DFT results

| Formula | Space group | Case | Method | Result |
|---|---|---|---|---|
| Na2LiSbSe3 | P2_13, No. 198 | - | r2SCAN+rVV10 | ρ_calc 4.02 g cm⁻³; E_coh 3.09 eV/atom |
| PdAs | Pm-3m, No. 221 | - | r2SCAN | ρ_calc 9.33 g cm⁻³; E_hull (compound itself excluded from the hull) 239 meV/atom; E_coh 3.61 eV/atom; DOS at the Fermi level 0.43 per eV per atom |
| RbReO2Cl4 | Cm, No. 8 | nonmagnetic calculation | r2SCAN+rVV10 | calculated band-gap energy 1.66 eV |
| SrPtIn2 | Cmcm | - | r2SCAN | magnetic moment 0.00 Bohr magnetons per atom |